First-principles data

## WMoSSe₃ (Pmm2), S-site Sb (Sb_S), substitution level 1/8
HSE06+D3(BJ) results
calculated largest energy gap near the Fermi level: 0.930 eV
calculated ε(lowest unoccupied) − ε(highest occupied): 0.000 eV

## PbZrO₃ (P2₁/c), neutral interstitial O (Oᵢ), simulation box of 40 atoms
HSE06 results
calculated largest energy gap near the Fermi level: 2.798 eV
calculated ε(lowest unoccupied) − ε(highest occupied): 2.798 eV